When Mo incorporated on the Nb sublattice (MoNb) in wolframite-type ScNbO4 (1-in-4 replacement) is calculated with r2SCAN+rVV10 (remark: doubtful: it includes the strain energy of another functional's geometry), the substitution energy is 3.4 eV.